* cubic antiperovskite Sr$_{3}$AsN: DFT-r2SCAN calculated dE_g/d ln V 2.17 eV, band gap pressure coefficient -41.5 meV per GPa, calculated dE_g^dir/d ln V 2.17 eV